alpha-alumina, La_Al-Y_Al pair, charge +2, spin 1, about C1 symmetry, nucleus: La with 10 O at 2.14 to 2.97 Å, part of the defect, 4.21 Å from the atom with the most spin by DFT-HSE06 (remark: the isotropic part lacks core polarization) -> ¹³⁹La isotropic hyperfine coupling constant 80.1 MHz, b(¹³⁹La) (A∥ = a_iso + 2b) 23.8 MHz
h-boron nitride in #194, B_N-Si_B pair, measured cell parameters, net charge 0, electron spin 1/2, defect symmetry close to Cs by DD-PBE0 on HSE06 geometries -> summed spin population Σρ(B) 0.66 electrons, summed spin population Σρ(N) 0.22 electrons, summed spin population Σρ(Si) 0.12 electrons
amorphous phase of As2Se3, one He atom, bottleneck geometry for a single cell: centre to nearest atom of the empty glass 2.32 Å, shortest guest–glass separation He···As 2.68 Å by r2SCAN on r2SCAN+rVV10 geometries (remark: not checked against measurements; a learned potential made the glass) -> gas permeation barrier, taken as the maximum insertion energy along the easiest path through the glass with respect to the free gas 0.47 eV, percolation barrier for diffusion through the glass, measured from the deepest site 0.44 eV
Ta(110) with a terrace Cl density of 4.9 per nm², etch step *TaOCl + *Cl → TaOCl2(g) (the Ta is an adatom, and takes Cl from the terrace), 1.23 nm^2 surface supercell by RPBE//r2SCAN+rVV10 (remark: not checked against measurements) -> reaction energy with the adsorbed products as the final state 0.49 eV
α-cristobalite SiO2(101) slab terminated by 2.4 Me3SiO and 2.4 OH groups per nm² of surface, C atom (in a molecule with no bond to the surface; bonded to 3 H and N; one of 6 alike) of intact adsorbed HfCp(NMe2)3, at a coverage of 0.61/nm² by r2SCAN ΔSCF on r2SCAN+rVV10 geometries (remark: its lab check passed, but had no case like this; one of several forms of this termination) -> EB(C 1s) (adsorbate-free surface E_vac = 0, calibrated to one experimental line) 290.01 eV
a free-standing (100) film of 6 cation layers cut from polar orthorhombic (Pca21) Hf0.5Zr0.5O2, polar axis c, Hf and Zr in alternate planes, with 2 NH3 taken up on each face per 26 Å² cell by r2SCAN on r2SCAN+rVV10 geometries (remark: not checked against measurements; sensitive to the arrangement of H) -> vacuum level on the side the polarization points toward minus that on the opposite side -0.32 eV
amorphous In-Zn oxide (In:Zn = 2:1), O atom (of a hydroxyl; neighbours Zn at 1.98 Å (which has 4 O), Zn at 2.22 Å (5 O), In at 2.28 Å (6 O); H at 0.990 Å; 0.99 Å from the defect) at interstitial H (charge -1; as a hydroxyl; nearest metals Zn at 2.1 Å, Zn at 2.4 Å, In at 2.7 Å, In at 2.8 Å and In at 2.9 Å) by HSE06 ΔSCF on r2SCAN geometries (remark: a learned potential made the glass; it may ionize in a larger cell; metals trap two of the electrons, and in HSE06 such forms are almost never as stable as charge +1; without the cell's charged background, about 0.2 eV higher per unit of positive charge) -> oxygen 1s core-level binding energy minus its mean value in the film without defects 1.03 eV
the aqueous equilibrium [Ce(C3H2O4)2(H2O)4]⁻ + C3H2O4²⁻ ⇌ [Ce(C3H2O4)3(H2O)2]³⁻ + 2 H2O, ligand, in any protonation state: malonate by PBE0-D3(BJ)/SMD//B3LYP-D4 with no outer waters (remark: the same calculation in ωB97M-V/SMD missed its lab check; the method's mean absolute error on like measurements is 10.0 log units) -> log K for binding at 25 °C 6.1
gaseous Sb(NCO)3, name: tris(isocyanato)antimony by PBE0-D3(BJ)//ωB97X-D3(BJ) (remark: not checked against measurements) -> ionization energy without geometry relaxation 10.32 eV, adiabatic ionisation energy 9.84 eV, electron affinity at the fixed neutral geometry 0.55 eV, EA_adiab 1.89 eV, anion vertical detachment energy 3.70 eV
Al(CH3)3 + CH3CH2OH → Al(CH3CH2O)(CH3)2 + CH4 (gas-phase protonolysis) by ωB97M-V//ωB97X-D3(BJ) -> molar reaction enthalpy ΔrH at T = 298 K -146.2 kJ mol⁻¹, molar Gibbs energy change on reaction at 100 °C and a pressure of 1 bar -138.1 kJ mol⁻¹, molar Gibbs energy change on reaction at 200 °C and a pressure of 1 bar -135.4 kJ mol⁻¹, molar Gibbs energy change on reaction at 300 °C and a pressure of 1 bar -132.5 kJ mol⁻¹, molar Gibbs energy change on reaction at 400 °C and a pressure of 1 bar -129.5 kJ mol⁻¹
the reaction Si2Cl6* → SiCl2SiCl3* + Cl* on Si-terminated PtSi(011) (axes b < a < c) precovered with 3.8 CH3 per nm², 1.58 nm² cell by harmonic transition-state theory on rev-vdW-DF2 (remark: this method missed its lab check on clean surfaces' barriers; DFT didn't follow the whole path; may be too fast, as any rise to the separated fragments isn't counted) -> log10 k_fwd (s⁻¹) at 200 °C 7.0, log10 k_fwd (s⁻¹) at 300 °C 7.9, log10 k_fwd (s⁻¹) at 400 °C 8.5, log10 of the reactive uptake coefficient at 300 °C, excluding site blocking by the layer -4.3
clean Ru(0001), C atom (bonded to H and 2 C, and to Ru of the surface; C-C 1.44 to 1.48 Å, C-surface Ru 2.17 Å; one of 2 alike) of intact adsorbed Mo(C6H6)2, at a coverage of 0.99/nm² by r2SCAN ΔSCF on r2SCAN+rVV10 geometries (remark: its lab check passed, but had no case like this; partly dissociated, with a bond stretched by over 18%; at best metastable, as a reacted form is lower) -> C 1s core-level binding energy (CLBE, Fermi-level reference, aligned to one measured peak) 283.81 eV
single Fe atom adsorbed at the B step edge (triangular microfacet) of Hf(0001) by transition-state theory on RPBE with PBEsol's prefactor (remark: the same calculation in r2SCAN+rVV10 missed its lab check on barriers; the adatom is metastable, as it's lower once it enters or rearranges the surface; functionals disagree on its spin; only a scale, as the barrier is under 3 kT) -> rate constant k(250 °C) per path for terrace hops 7.1e+11 s⁻¹, rate constant k(400 °C) per path for terrace hops 1.2e+12 s⁻¹
amorphous InGaZnO_x (In/Ga/Zn molar ratio 3/2/1), O atom (bonded to 2 In and 1 Ga; to 2 In and 2 Ga without the defect; 1.74 Å from the defect) at an O vacancy (charge +2; the missing O was bonded to 2 In, 1 Ga and 1 Zn; nearest metals In at 2.3 Å, In at 2.3 Å, Ga at 2.3 Å, Zn at 2.4 Å and Ga at 3.6 Å) by HSE06 on r2SCAN geometries (remark: such values missed their lab check; a learned potential made the glass; includes a lasting rearrangement of the glass) -> C_Q(¹⁷O) 5.11 MHz
gaseous BCl2(OSiMe3), name: dichloro(trimethylsiloxy)borane by CCSD(T)//ωB97X-D3(BJ) (remark: not checked against measurements; the ion is at best metastable) -> anion vertical detachment energy 1.54 eV
4H-silicon carbide, vanadium incorporated on the Si sublattice neighboring the Si vacancy, 4H polytype, charge -1, spin 1, on the hexagonal site of Si and the quasi-cubic site of Si, about Cs symmetry, nucleus: Si with 4 C at 1.83 to 1.90 Å, 3.7 Å from the atom with the most spin, mean of 2 alike by PBEsol on HSE06 geometries (remark: the isotropic part lacks core polarization) -> isotropic hyperfine interaction with the ²⁹Si nucleus 9.24 MHz, anisotropic ²⁹Si hyperfine constant b (A∥ = a + 2b) 0.05 MHz
gas-phase dissociation Sc(NEtMe)2(OH)⁻ → Sc(NEtMe)2 + OH⁻ by ωB97M-V//ωB97X-D3(BJ) (remark: not checked against measurements) -> 0 K dissociation energy 4.04 eV
V_O–N complex near the a-HfO2/a-InGaZn4O7 interface, a-HfO2 side of interface 1, d = 1.0 Å by TASK (remark: one site in one model; shallow levels aren't counted; includes a wider rearrangement of the stack; a more oxidized form may be more stable) -> stable defect charge at EF − EV = 0, with EV that of a-InGaZn4O7 5 e
a shorted capacitor of polar (Pca21) ZrO2 (001) between Si-ended WSi2(001) electrodes, 8 cation planes thick, tetragonal WSi2 strained to fit the film, abrupt single-domain model, polarization counted from cubic fluorite, polarized from bottom to top, with one O moved from the film's outermost layer into the electrode at the bottom interface, one per 53 Å², neutral cell by r2SCAN+rVV10 (remark: not checked against measurements) -> distance between the vacant site and its nearest Zr neighbour in the relaxed structure 2.37 Å, distance between the vacant site and its nearest W neighbour in the relaxed structure 2.38 Å, distance between the vacant site and its nearest Si neighbour in the relaxed structure 2.22 Å, distance between the vacant site and its nearest O neighbour in the relaxed structure 2.55 Å, optimized distance between the moved O and the nearest W atom 2.13 Å, optimized distance between the moved O and the nearest Si atom 1.81 Å
cleavage of the Ge–H bond in the SiGe cluster model Ge(GeH3)(SiH3)2-H by aqueous F⁻, 3 extra explicit H2O, [etchant] = 1 M, direct route, no adduct by ωB97M-V/C-PCM//B3LYP-D4 (remark: this method missed its lab check) -> G(reactant complex) − G(separated reactants) at 25 °C 47.6 kJ mol⁻¹, free energy change at 25 °C from the separate reactants to the transition state for Ge-F bond making, Ge-H bond breaking and H transfer 195.4 kJ mol⁻¹, G_rel of the product complex (25 °C, reference: infinitely separated reactants) 54.9 kJ mol⁻¹
an O vacancy near the interface of HfO2/SiO2 on Si0.75Ge0.25(001) strained to Si, 1.2 Å into the amorphous SiO2 from interface 1, the upper (001) face of Si0.75Ge0.25 against SiO2, total charge 0, reaction: Si-Si + HF → Si-F + H-Si by HISS (remark: one path at one site in one model; may include a change elsewhere in the stack; not checked against measurements) -> ΔEIS vs. neutral site + HF(g) -0.17 eV, ETS − E(site⁰) − E(HF, gas) 0.78 eV, energy of the final state with respect to the neutral site plus free HF -3.04 eV
amorphous InGaZnO_x (In/Ga/Zn molar ratio 1/2/1), O atom (bonded to 2 In and 1 Ga; 3.02 Å from the defect) at interstitial H (charge -1; as H on metal; nearest metals Ga at 1.7 Å, In at 2.1 Å, Zn at 3.5 Å, Ga at 3.6 Å and Ga at 3.8 Å) by HSE06 on r2SCAN geometries (remark: such values missed their lab check; a learned potential made the glass; usually not the lowest form at this charge; includes a lasting rearrangement of the glass) -> C_Q(¹⁷O) 5.31 MHz
bare TiN (100) substrate, N atom (bonded to 2 C and Sn; N-C 1.44 to 1.45 Å, N-Sn 2.03 Å; one of 2 alike) of intact adsorbed Sn(NMe2)4, at a coverage of 0.86/nm² by r2SCAN+rVV10 (remark: at best metastable, as a reacted form is lower) -> height h above the top non-H atom of the adsorbate-free slab 3.9 Å
amorphous InGaZnO_x (In/Ga/Zn molar ratio 5/1/6), O atom (bonded to 2 In and 1 Zn; 3.20 Å from the defect) at interstitial H (charge -1; as a hydroxyl; nearest metals Zn at 2.4 Å, In at 2.4 Å, Zn at 2.4 Å, In at 2.5 Å and Zn at 2.9 Å) by LAK on r2SCAN geometries (remark: such values missed their lab check; a learned potential made the glass; the structure isn't a minimum in HSE06; it may ionize in a larger cell; metals trap two of the electrons, and in HSE06 such forms are almost never as stable as charge +1) -> C_Q(¹⁷O) 4.18 MHz
tetragonal germanium dioxide, Co_Ge center, charge -2, spin 3/2, about D2h symmetry, nucleus: O with 2 Ge at 1.81 Å and 1 Co at 2.01 Å, 2.01 Å from the atom with the most spin, mean of 4 alike by DD-PBE0 on HSE06 geometries -> Fermi contact hyperfine coupling a_iso of ¹⁷O -17.8 MHz, ¹⁷O anisotropic HFCC A_aniso (A∥ = A_iso + 2A_aniso) -2.71 MHz, ¹⁷O nuclear quadrupole coupling e²Qq/h -7.26 MHz, site spin magnetisation (Voronoi-cell integration) 0.040 electrons
monoclinic hafnium oxide in #14, Ti_Hf-O_i pair, charge -1, spin 1/2, about C1 symmetry, nucleus: Hf with 8 O at 2.05 to 2.33 Å, 2.12 Å from the atom with the most spin by DFT-HSE06 (remark: this charge is never the stable one; the isotropic part lacks core polarization) -> Hf-177 isotropic HFCC -26.4 MHz, dipolar ¹⁷⁷Hf hyperfine coupling constant T (A∥ = a_iso + 2T) -0.60 MHz
tungsten disilicide (WSi2) in #139, mode I cleavage on (111), C11b structure, cleaved between layers 0.37 Å apart, both surfaces Si-terminated by PBEsol on rescaled r2SCAN geometries (remark: not checked against measurements) -> ideal work of separation to form two surfaces relaxed with (1×1) periodicity 5.44 J/m2, ideal work of separation W_sep to create two unrelaxed surfaces 5.96 J/m2, maximum traction under rigid separation (estimated at the r2SCAN peak-traction opening) 42.1 GPa
V_O–2H complex near the o-Hf0.5Zr0.5O2(100)/a-SiO2 interface, a-SiO2 side of interface 1, d = 1.9 Å by HISS (remark: one site in one model; a metastable level in HSE06; the passivant doesn't stay bonded at the defect; the same calculation in HSE06 missed its lab check) -> Et − EV (+2/+1, o-Hf0.5Zr0.5O2) 5.91 eV, Et − EV (+1/0, o-Hf0.5Zr0.5O2) 2.75 eV, Et − EV (0/-1, o-Hf0.5Zr0.5O2) 5.96 eV, Et − EV (-1/-2, o-Hf0.5Zr0.5O2) 4.76 eV
interstitial F in amorphous In-Ga-O with an In/Ga atomic ratio of 3/1, site where it relaxes to a fluoride ion in charge state -1, F coordinated to two In atoms at 2.06 and 2.17 Å, EF at the CBM, relative to ½F2 by DD-PBE0 (remark: a learned potential made the glass; not checked against measurements; one site in one model; includes a lasting rearrangement of the glass) -> E_form, charge state -1 -3.23 eV
clean (0001) surface of β-Si3N4, surface Si atom (bonded to 3 N, and to O of the adsorbate; 0.3 Å below the adsorbate-free surface's top heavy atom) beside intact adsorbed AlMe2(OiPr), at a coverage of 0.67/nm² by r2SCAN+rVV10 (remark: the surface is metastable, as it has a lower form; at best metastable, as a reacted form is lower) -> d_min(Si–N) 1.69 Å, longest Si-N bond distance 1.77 Å, Si–O bond length to the adsorbate 1.72 Å
the reaction CH3CH2CH2CH2* → CH3CH2CH2CH* + H* on Al/Cu-terminated η2-CuAl(001) (axes b < c < a) by optB88-vdW//rev-vdW-DF2 (remark: the same calculation in rev-vdW-DF2 missed its lab check; the barrier may be too low, as DFT didn't follow the whole path) -> intrinsic activation energy of the surface step, from the adsorbed reactant 1.90 eV
a free-standing (0001) film of 6 cation layers cut from wurtzite (P63mc) ZnO, 2×2 cell, with 4 × (Cl⁻ added on the positive face and H⁺ added on the negative face) per 36 Å² cell by r2SCAN+rVV10 (remark: not checked against measurements; some molecules are loosely bound and turn easily; sensitive to the arrangement of H) -> vacuum level on the side the polarization points toward minus that on the opposite side 3.14 eV